Computed values

rhombohedral Tl2BaTe2O8 (space group R-3m, rhombohedral), (01-15) face by r2SCAN meta-GGA (remark: perhaps lowered by a distortion) -> surface energy σ 0.3 J m-2
trigonal intermetallic Na3Os5Pb2 (space group P-3m1, trigonal) by r2SCAN meta-GGA -> density ρ 10.76 g/cm3, E_compound − E_competing phases 90 meV per atom, cohesive energy (E_coh) 4.98 eV atom⁻¹, N(E_F) 0.54 per eV per atom
monoclinic sodium cobalt aluminum oxide Na2CoAlO4 (space group P2/c, monoclinic) by r2SCAN meta-GGA -> density ρ 4.36 g/cm3, E_compound − E_competing phases 14 meV per atom, cohesive energy (E_coh) 4.92 eV atom⁻¹
tetragonal sodium calcium manganese silicide NaCa3Mn8Si8 (space group P4/mmm, tetragonal), (113) face by GGA-PBEsol -> surface energy σ 1.5 J m-2
triclinic Ag4MnO3S (space group P1, triclinic) by r2SCAN+rVV10 -> ΔE_f -0.9 eV atom⁻¹
rhombohedral titanium molybdenum germanide Ti6Mo2Ge (space group R-3, rhombohedral), (01-12) face by r2SCAN meta-GGA -> surface energy σ 2.0 J m-2
orthorhombic titanium sulfide Ti2S3 (space group Cmc21, orthorhombic) by r2SCAN+rVV10 -> net magnetic moment μ 0.0 μB per atom
cubic intermetallic Ni3GaAl3 (space group Ia-3d, cubic) by r2SCAN meta-GGA -> net magnetic moment μ 0.0 μB per atom
orthorhombic Cs3LiInSn2Bi (space group P212121, orthorhombic) by HSEsol -> V/N 44 Å³/atom
rhombohedral NbPSe (space group R-3m, rhombohedral) by r2SCAN+rVV10 -> calculated band gap 0.0 eV
monoclinic YPSe3 (space group P21, monoclinic) by r2SCAN+rVV10 -> ΔE_f -1.1 eV atom⁻¹
cubic manganese cobalt germanide Mn14CoGe (space group Pm-3m, cubic), (110) face by r2SCAN meta-GGA -> surface energy σ 1.5 J m-2